Computed values

Task: estimate the HSE06 on r2SCAN geometries result for a Ga atom (bonded to 4 O; 3.82 Å from the defect) at interstitial H (charge +1; as a hydroxyl; nearest metals Ga at 2.3 Å, Zn at 2.5 Å, Ga at 2.5 Å, Ga at 2.5 Å and Zn at 2.8 Å) in amorphous mixed oxide of indium, gallium and zinc in the atomic proportions 1:4:1 (remark: such values missed their lab check; a learned potential made the glass).
Answer: C_Q(⁷¹Ga) 14.0 MHz

Task: estimate the HSE06 result for H_ad–Ti_W complex, free-standing 2H-phase WSe$_2$ single layer.
Answer: favored charge state with the Fermi energy at the gap centre -1 e, highest stable charge state 0.00 e and lower limit of the stable charge-state range -1 e

Q: What does PBEsol give for the vacancy in Al [Fm$\bar{3}$m] (enlarged supercell, N = 256 sites) (remark: the same calculation in r2SCAN missed its lab check on diffusion in compounds, but not in pure metals)?
A: The defect formation energy is 0.73 eV.

Task: estimate the r2SCAN+rVV10 result for the etch step *RhF + *F → RhF2(g) (the Rh is an adatom, and takes F from the terrace) on Rh(111) with 4.0×10¹⁴ cm⁻² F adsorbed on the terrace (0.99 nm² surface cell) (remark: r2SCAN+rVV10's magnetism here may be an artefact; the saddle may be that of another motion).
Answer: Rh-F separation at the saddle point (bond formed in the reaction) 3.27 Å, length of the shortest of 3 scissile Rh-F bonds in the transition-state geometry 1.94 Å, length of the longest of 3 scissile Rh-F bonds in the transition-state geometry 3.05 Å and lower bound on the barrier's imaginary frequency along the reaction coordinate at the transition state 47 1/cm

Task: estimate the r2SCAN on HSE06 geometries result for P on Si's site next to P on Si's site in alpha-quartz SiO2 [P3221] (charge +1, spin 1/2, about C1 symmetry, nucleus: P with 4 O at 1.50 to 1.55 Å, part of the defect, 3.19 Å from the atom with the most spin) (remark: this charge is never the stable one).
Answer: net unpaired spin inside the atomic Voronoi polyhedron 0.013 electrons

Q: What does PBE0-D3(BJ)//ωB97X-D3(BJ) give for the gas-phase dissociative ionization e⁻ + CH2FCN → CH2F⁺ + CN + 2 e⁻ (parent molecule: fluoroacetonitrile)?
A: The E$_{th}$ (thermochemical, 0 K) is 14.21 eV.

Task: estimate the LAK on r2SCAN geometries result for an O atom (bonded to 1 In and 3 Zn; 2.49 Å from the defect) at interstitial H (charge +1; as a hydroxyl; nearest metals Zn at 2.5 Å, In at 2.6 Å, In at 2.6 Å, Zn at 2.6 Å and Zn at 2.9 Å) in amorphous InZnO_x (In/Zn = 1/1) (remark: such values missed their lab check; a learned potential made the glass; includes a lasting rearrangement of the glass).
Answer: ¹⁷O QCC (C_Q) -2.30 MHz

Task: estimate the LDA result for wurtzite Zn$_{0.67}$Mg$_{0.33}$O doped with Hf (2.08% of cation sites), charge-compensated by cation vacancies (2.08% of cation sites) (stress-free, Zn$_{30}$Mg$_{16}$HfO$_{48}$ SQS supercell, one configuration, monodomain) (remark: the same calculation in r2SCAN+rVV10 missed its lab check).
Answer: piezoelectric charge coefficient (d33) 30.5 pm/V, piezoelectric charge coefficient (d31) -12.1 pm/V, piezoelectric charge coefficient (d15) -10.1 pm/V and d33,f piezo coefficient of a clamped thin film (c-axis direction) 12.62 pm/V